Calculations on Ni2VTiSb2 (I-42d, #122) with r2SCAN yield a density of 7.35 g/cm³, an energy above competing phases of 61 meV/atom, a cohesive energy of 4.38 eV/atom and a states at Fermi level of 0.18 per eV per atom.
With r²SCAN+rVV10, we obtain for RbBr2F (P4/mmm, #123) a calculated least direct gap of 1.92 eV.
With r2SCAN, we obtain for SnIrTa (F-43m, #216) a density of 13.75 g/cm³, an energy above competing phases of -182 meV/atom and a cohesive energy of 6.73 eV/atom.
With r²SCAN+D4, we obtain for SiCNF3 (R3m, #160) a calculated band gap of 7.4 eV.
Calculations on Mg4TlBi3 (P4/mmm) with r2SCAN yield a density of 6.18 g/cm³, an energy above competing phases of 13 meV/atom and a cohesive energy of 2.23 eV/atom.
Calculations on Co2La6Sr3N9 (I4/mmm, #139) with r2SCAN yield a net moment of 0.0 μB/atom.
With r²SCAN, harmonic, we obtain for NbBe2N3 (C2/c, #15) a lowest optical phonon at Γ (negative if imaginary) by r2SCAN of -192 cm⁻¹, a highest phonon at Γ without the LO shift by r2SCAN of 835 cm⁻¹, a lowest phonon among the waves that double the cell (negative if imaginary) by r2SCAN of -188 cm⁻¹, a most imaginary phonon (negative, or 0 if there is none) by r2SCAN of -192 cm⁻¹ and a top of the phonon spectrum by r2SCAN of 1004 cm⁻¹.
With r2SCAN, we obtain for V5O3 (I4/mmm, #139) a density of 5.83 g/cm³ and a cohesive energy of 5.63 eV/atom.
Calculations on AgCaBr3 (R-3m, #166) with optB86b-vdW yield a net moment of 0.0 μB/atom.
With r2SCAN, we obtain for Cu4Mn3O8 (P2/m) an energy of formation of -1.4 eV/atom.
With r2SCAN, we obtain for In3Lu2 (P4/m, #83) a shear modulus of 38 GPa and a Young's modulus of 94 GPa.
With PBE, we obtain for nitrate of potash (KNO3) (P4bm, #100) an energy of formation of -1.0 eV/atom. In the lab, KNO3 (rhomb) shows a formation enthalpy of -494.5 kJ/mol (298 K).
Calculations on CsBeF3 (Pnma) with HSE06 yield a calculated least direct gap of 8.73 eV, a density of 3.45 g/cm³ and an energy above competing phases of -11 meV/atom.
With r2SCAN, we obtain for Gd3MgH4 (P4/mmm) (remark: the magnetic order is undecided) a largest atomic moment of 6.95 μB, a magnetisation of 0.71 T, a size of the spin polarisation at Fermi level of 24 % and a lead of parallel spins over the best other order of -16 meV per magnetic atom.
Calculations on Li4CuFe3O8 (R-3m) with r²SCAN+U yield a density of 4.46 g/cm³ and an energy above competing phases of 32 meV/atom.
Calculations on ThTlF5 (P2_1/m, #11) with r2SCAN yield an energy of formation of -3.7 eV/atom.
With r2SCAN, we obtain for SnSrP (P4/nmm, #129) a bulk modulus of 45 GPa.
Calculations on PdK2S2 (Immm, #71) with HSE06 yield a calculated least direct gap of 2.84 eV.
With r²SCAN+U, we obtain for FeGeF6 (P-1) a largest atomic moment of 3.51 μB, a magnetisation of 0.00 T and a lead of parallel spins over the best other order of -1 meV per magnetic atom.
With r2SCAN, we obtain for strontium cerium oxide (SrCeO3) (Pnma, #62) a volume of 16 Å³/atom.
Calculations on Ta2MgS6 (C2/m, #12) with HSE06 yield a calculated least direct gap of 0.57 eV.
Calculations on TcCu2OCl4 (C2/m, #12) with r²SCAN+rVV10 yield an energy of formation of -0.9 eV/atom.
With r2SCAN, we obtain for Th3Ni3P4 (I-43d) a density of 9.09 g/cm³, an energy above competing phases of 95 meV/atom and a cohesive energy of 5.74 eV/atom.
Calculations on FeNiOF3 (Pmn2_1, #31) with r²SCAN+rVV10 yield a calculated band gap of 1.9 eV.